HSE06 hybrid DFT run on 4H-silicon carbide, carbon-site zirconium (Zr_C), polytype 4H, site C(k), defect charge +1, unpaired electrons: 1, Zr off-site after relaxation (remark: from a small supercell, whose images affect the defect strongly) finished: Zr self-force constant along the softest principal axis = 17.9 eV/Å², on-site IFC of Zr (intermediate axis) = 21.7 eV/Å², largest eigenvalue of the on-site force-constant matrix of Zr = 39.6 eV/Å²
scalar-relativistic PBE0 run on isolated Ne⁰–Co⁰ atom pair, lowest-energy state found, zero impact parameter, as a function of c.m. collision energy (remark: not checked against measurements) finished: turning-point distance for a collision energy of 1000 eV = 0.4058 Å, turning-point distance for a collision energy of 3000 eV = 0.2613 Å
ωB97M-V//ωB97X-D3(BJ) run on gaseous Sc(NHMe)2, name: bis(methylamido)scandium (remark: not checked against measurements) finished: adiabatic ionisation potential (AIP) = 5.45 eV
RPBE run on C49 zirconium disilicide (remark: not checked against measurements) finished: Sharvin conductance per unit area through the (111) plane = 0.343 ×10¹⁵ S/m², orientation-averaged ballistic conductance per unit area = 0.312 ×10¹⁵ S/m²
rev-vdW-DF2 run on the reaction SiHF3* → SiHF2* + F* on Si-terminated hexagonal MoSi2(10-11) (remark: not checked against measurements; the surface itself rearranges; a pose with a barely broken bond is lower) finished: reaction energy with each species adsorbed separately = -0.13 eV
scalar-relativistic CCSD(T) run on isolated Mo⁰–Ba⁰ atom pair, lowest-energy state found, with respect to the isolated atoms (remark: not checked against measurements) finished: potential energy of interaction with the atoms 0.8 Å apart = 654.8 eV, potential energy of interaction with the atoms 0.9 Å apart = 418.2 eV, potential energy of interaction with the atoms 1 Å apart = 273.9 eV, potential energy of interaction with the atoms 1.1 Å apart = 179.4 eV, potential energy of interaction with the atoms 1.2 Å apart = 119.2 eV, potential energy of interaction with the atoms 1.3 Å apart = 78.78 eV
LAK on r2SCAN geometries run on a-InGaZnO (In:Ga:Zn = 5:1:6), O atom (bonded to 4 Zn; 2.95 Å from the defect) at an O vacancy holding one H (charge -1; as H on metal; the missing O was bonded to 2 In and 2 Zn; nearest metals In at 1.6 Å, In at 1.9 Å, In at 2.5 Å, Zn at 2.5 Å and Zn at 2.8 Å) (remark: such values missed their lab check; a learned potential made the glass; it may ionize in a larger cell; metals trap two of the electrons, and in HSE06 such forms are almost never as stable as charge +1; includes a lasting rearrangement of the glass) finished: ¹⁷O C_Q = -3.65 MHz
ωB97X-D3(BJ) run on reactant complex of the gas-phase reaction Al(CH3CH(CH3)O)(CH3)2 + Si(OH)2(OSiH3)2 → Al(OSi(OH)(OSiH3)2)(CH3CH(CH3)O)(CH3) + CH4, singlet; second reactant: a molecular model of a geminal silanol; surface modeled: silica finished: r_Al–C (bond cleaved in the reaction) = 1.96 Å, Mayer bond order (MBO) of the Al–C bond cleaved during the reaction = 1.10, r_H–O (bond cleaved in the reaction) = 0.97 Å, Mayer bond order (MBO) of the H–O bond cleaved during the reaction = 0.90, aluminum–oxygen distance for the bond that the reaction forms = 1.97 Å, Mayer bond order of the Al–O bond formed in the reaction = 0.50
HSE06//r2SCAN+rVV10 run on clean InP(110) surface after uptake of 4.1 F atoms/nm², reaction F(g) → F(surface), in-plane supercell area: 1.47 nm2 (remark: r2SCAN+rVV10 missed its lab check on metals; a rebuilt layer, which a real surface needn't reach) finished: mean differential reaction energy over the range from zero to this coverage = -4.11 eV
optB88-vdW//rev-vdW-DF2 run on elementary step AlH(CH₃)Br* → AlH(CH₃)* + Br* on the Al-terminated (110) surface of γ-TiAl (remark: the same calculation in rev-vdW-DF2 missed its lab check) finished: Ea from the adsorbed reactant = 0.15 eV, transition-state energy referenced to the vapour-phase reactant = -1.66 eV
r2SCAN+rVV10 run on hydrogenated amorphous silicon carbonitride (SiCN:H) with 39% H (modelled as Si36N22C28H54), reaction Si-H + HCl → Si-Cl + H2 of one molecule with one Si-H bond, at one 1.5 Å bond picked for a low transition state, with the attacked Si bonded to 1 H, 2 N and 1 C, and the leaving H to 1 Si, with the molecule beside it, before it reacts (remark: the glass is a bond-switching model) finished: r(Si_attacked–H_leaving) = 1.53 Å, r(Si_attacked–Cl_molecule) = 3.54 Å, r(Cl_mol···H_transferred) = 1.37 Å, distance between the leaving H and the transferred H = 1.19 Å
PBEsol on rescaled r2SCAN geometries (VASP) run on germanium (Ge) (Fd3̄m), Ge-site Sb at the (111) ESF, q = +1 (remark: not checked against measurements) finished: E_seg at the site nearest the fault plane, negative for binding = -0.025 eV, ΔE_seg (most favorable site near the fault, negative = segregation favored) = -0.052 eV
RPBE run on nitrogen incorporated interstitially at the coincidence phase boundary between Si-terminated, (111)-oriented CoSi₂ and (0001)-oriented ruthenium, solute coverage 1 atom per 0.86 nm², 7:13 coincidence cell, 5.2° rotation, Ru strained 2% and 2% (remark: the same calculation in r2SCAN missed its lab check; an idealized interface, with no sites tried inside the Ru; the conductor would break within itself first) finished: solute-induced change in the work of separation per solute atom in the Rice-Wang model, solute on the CoSi₂ side after fracture (negative = embrittling) = -0.28 eV
DFT (PBEsol) run on Sr-Sn compound SrSn (Cmcm), relaxed using the r2SCAN functional, c the shortest axis and b the longest finished: Sharvin conductance per unit area through the (001) plane = 0.282 ×10¹⁵ S/m², Sharvin conductance per unit area through the (100) plane = 0.199 ×10¹⁵ S/m², Sharvin conductance per unit area through the (010) plane = 0.142 ×10¹⁵ S/m², Sharvin conductance per unit area through the (110) plane = 0.202 ×10¹⁵ S/m², Sharvin conductance per unit area through the (101) plane = 0.256 ×10¹⁵ S/m², Sharvin conductance per unit area through the (011) plane = 0.269 ×10¹⁵ S/m²
r2SCAN + SOC run on Ni2VAl (Fm-3m) (remark: not checked against measurements; the lattice has imaginary phonons at 295 K in one or more functionals) finished: Sharvin conductance per unit area through the (001) plane = 0.641 ×10¹⁵ S/m², Sharvin conductance per unit area through the (110) plane = 0.670 ×10¹⁵ S/m², Sharvin conductance per unit area through the (111) plane = 0.697 ×10¹⁵ S/m², orientation-averaged ballistic conductance per unit area = 0.673 ×10¹⁵ S/m²
harmonic transition-state theory on RPBE//rev-vdW-DF2 run on AlF₃_ads → AlF₂_ads + F_ads on aluminum-terminated Al₃Ti(110) finished: lg(k_fwd/s⁻¹) at 200 °C = 6.6, lg(k_fwd/s⁻¹) at 300 °C = 7.8, lg(k_fwd/s⁻¹) at 400 °C = 8.6, log10 of the reverse rate coefficient in s⁻¹ per surface site at 300 °C, for unit coverages of the reacting species = 11.5, log10 of the probability of reaction per surface impingement from the gas at 300 °C = 0.0